Calculated properties

DFT-r2SCAN run on boron arsenide (F-43m, No. 216), P_B substitutional defect at a 30° Shockley partial with B core, Burgers vector 1/6⟨112⟩, line along ⟨110⟩, glide plane (111), core structure: glide set, with its core atoms paired along the line, one defect per 13.5 Å of line finished: distance from P to its nearest atom (in the bulk, charge +2) = 2.29 Å, Löwdin charge of P (in the bulk, charge +2) = 0.20 e
DFT-PBEsol run on tantalum (Im-3m, No. 229), Ta-site P at an edge dislocation with b ∥ ⟨100⟩, b = ⟨100⟩, line direction ⟨011⟩, slip plane (011), defect spacing of 9.3 Å along the line finished: distance from P to its nearest atom (at the core) = 2.56 Å, Löwdin charge of P (at the core) = -0.04 e, distance of its best site from the core's centre = 1.3 Å, excess Voronoi volume of its best site in the clean core = -9.6 %